Task: estimate the EAM (force field) result for TiPd2 (space group I4/mmm, tetragonal) (+2% uniaxial deformation along [100]).
Answer: energy relative to the unstrained cell 0.072 meV/atom and uniaxial stress, positive in tension 0.067 GPa

Q: What does r²SCAN+SOC give for LaRh2GaGe (space group I4mm, tetragonal)?
A: The density of states within about 0.2 eV of the Fermi level is 0.471 states/eV per atom.